Simulation summary

Crystal, Functional, Remark, Energy per atom referenced to the Cmc21 structure [meV atom⁻¹]
romarchite (stannous oxide), r2SCAN meta-GGA, doubtful: it includes the strain energy of another functional's geometry, -149.9